Computed values

formula	space group	case	theory	remark	lowest optical phonon at the zone centre (negative if imaginary) [cm⁻¹]
ordered Sn0.25Si1.25Ge0.5C	Cm	-	SevenNet-l3i5 (machine-learned potential)	-	75.70
PbSe (lead selenide)	Cmcm	+2.4% [100] uniaxial strain, lateral dimensions fixed	DFT-LDA	-	30.77
InGa2P3	I-4m2	under uniaxial strain of -3.6% in the [100] direction	DFT (PBEsol)	-	69.08
In	P63/mmc	-	PET-OMAD-S (machine-learned potential)	-	19.52
ScPO4 (scandium phosphate)	I-4	-	MACE-MPA-0 (machine-learned potential)	-	46.65
Ga3AlN3Sb	Pmm2	-	PET-OMAD-S (machine-learned potential)	-	30.19
InGa2PAs2	P3m1	under uniaxial strain of +1% in the [11-20] direction	PET-OMat-S (machine-learned potential)	-	44.33
YGa3	Pm-3m	external pressure of 10 GPa	DFT (PBE)	-	112.0
GeSe	-	sheet	PET-OMat-S (machine-learned potential)	-	68.54
WHfO4	Pmn21	-	CHGNet 0.3.0 (machine-learned potential)	doubtful: it relaxed to a cell whose proportions differ from the given one's by over 8%	-253.9
fluorite-type nickel disilicide	-	-	DFT (PBE)	-	297.1
Cd2HgS2Se	P3m1	-	r2SCAN meta-GGA	-	22.86
V4C3N	Pm-3m	-	DFT (PBEsol)	-	219.7
cuprite (cuprous oxide)	-	+3% [111] uniaxial strain, lateral dimensions fixed	DFT (PBE)	-	28.01
HfPtS4	P2/m	-3.6% biaxial strain in the (100) plane	PBE+D3(BJ)	-	-87.00
purple plague (Al2Au)	Fm-3m	-	DFT (PBE)	-	220.3
Sn2SSe	P4/mmm	-	DFT-LDA	-	-57.89
YSc2AlN4	P2/m	-	DFT-LDA	-	-82.83
ordered HgS0.5Se0.5	P3m1	-	PET-MAD-S 1.6 (machine-learned potential)	-	21.22
ordered In0.25Ga0.25Al0.5N	P3m1	+3% [0001] uniaxial strain, lateral dimensions fixed	DFT (PBE)	-	83.98
ZrSe2 (zirconium diselenide)	-	free-standing 2D crystal	MACE-MPA-0 (machine-learned potential)	-	122.0
Cd3SSeTe	P3m1	+3% biaxial strain in the (0001) plane	Stillinger-Weber (force field)	-	53.75
AlBN2	P3m1	-	PET-MAD-S 1.6 (machine-learned potential)	-	318.3
CdZn2P2	P-42m	-	WC	-	-86.68